We ran r²SCAN on HSE06 geometries on a molybdenum-on-zirconium substitution in baddeleyite (ZrO₂) (charge 0, spin 1, about C1 symmetry, nucleus: O with 1 Mo at 2.12 Å and 3 Zr at 2.16 to 2.26 Å, 2.12 Å from the atom with the most spin) and found that its nuclear quadrupole coupling constant of ¹⁷O is -2.18 MHz and its N↑ − N↓ in the atom's Voronoi cell is 0.046 electrons.

When N on O's site next to N on O's site in HfSiO4 in I41/amd (charge -1, spin 1/2, about C1 symmetry, nucleus: O with 1 Si at 1.63 Å and 2 Hf at 2.12 to 2.25 Å, 2.81 Å from the atom with the most spin) is calculated with DD-PBE0 on HSE06 geometries (remark: this charge is never the stable one; the sign means little, as η is near 1), the nuclear quadrupole coupling constant of ¹⁷O is -2.74 MHz.